Simulation summary

compound	space group	functional	result
YVGe	P4/nmm	DFT-r2SCAN	number of electrons in occupied 4p states per Ge atom 3.2; occupied Ge 4p band center relative to the Fermi level -2.57 eV
PbBaTeO6	P312, trigonal	DFT-r2SCAN	number of electrons in occupied 5s states per Te atom 0.7; band center ε_5s − E_VBM of occupied Te states -8.95 eV; number of electrons in occupied 5p states per Te atom 1.2; band center ε_5p − E_VBM of occupied Te states -4.60 eV; number of electrons in occupied 2p states per O atom 5.0; band center ε_2p − E_VBM of occupied O states -1.83 eV